| Crystal | Case | Theory | Remark | Energy relative to the polar Pca21 film [meV per formula unit] |
|---|---|---|---|---|
| Ti-doped antipolar orthorhombic Pbca ZrO2 with 6.25% of the cation sites occupied by Ti | epitaxial constraint: polar phase (001), biaxial strain +2%, orientation of lowest energy for this phase, 1 SQS, Zr30Ti2O64 | DFT (r2SCAN) | not checked against measurements | 4.4 |